Q: What does r²SCAN+D3(BJ) give for hexagonal InGaSe2 [P-6m2, No. 187] (+1.6% biaxial strain in the (0001) plane)?
A: The volume is 27.6 Å³/atom.

Q: What does PBEsol+D3(BJ) give for monoclinic InSb3Se2Te4 [Pm, No. 6]?
A: The computed band gap is 0.00 eV.